Computed values

1. CoSi2 [Fm-3m], fluorite-type structure, under a constant hydrostatic pressure of 4 GPa, in tension along [100], other stresses relaxed, stress and strain counted from the hydrostatic state: r2SCAN (remark: run without spin, though a magnetic state lies lower at the highest stress) deformation enthalpy at 1% elongation 0.6 meV per atom, deformation enthalpy at 2.5% elongation 3.3 meV per atom, deformation enthalpy at 5% elongation 12.5 meV per atom, deformation enthalpy at 7.5% elongation 26.9 meV per atom, deformation enthalpy at 10% elongation 45.7 meV per atom, deformation enthalpy at 12.5% elongation 68.4 meV per atom
2. cubic TiN [Fm-3m], [111] tensile test at a constant confining pressure of 4 GPa, other stresses relaxed, stress and strain measured from the hydrostatically compressed state: r2SCAN (remark: past the first instability in r2SCAN) deformation enthalpy at 32.5% elongation 1116.8 meV per atom, deformation enthalpy at 35% elongation 1265.4 meV per atom, deformation enthalpy at 37.5% elongation 1417.9 meV per atom, deformation enthalpy at 40% elongation 1573.2 meV per atom, deformation enthalpy at 42.5% elongation 1729.8 meV per atom, deformation enthalpy at 45% elongation 1885.8 meV per atom
3. cubic GaAs [F-43m], uniaxial tension along [100] superimposed on a constant hydrostatic tensile stress of 2 GPa, other stress components relaxed, stress and strain relative to the hydrostatic state: r2SCAN deformation enthalpy at 30% elongation 479.2 meV per atom, deformation enthalpy at 32.5% elongation 543.1 meV per atom, deformation enthalpy at 35% elongation 606.3 meV per atom, deformation enthalpy at 37.5% elongation 667.1 meV per atom
4. W [Im-3m], under a constant hydrostatic tension of 2 GPa, in tension along [100], other stresses relaxed, stress and strain counted from the hydrostatic state: r2SCAN deformation enthalpy at 1% elongation 2.2 meV per atom, deformation enthalpy at 2.5% elongation 13.3 meV per atom, deformation enthalpy at 5% elongation 49.2 meV per atom, deformation enthalpy at 7.5% elongation 102.5 meV per atom, deformation enthalpy at 10% elongation 168.1 meV per atom, deformation enthalpy at 12.5% elongation 238.6 meV per atom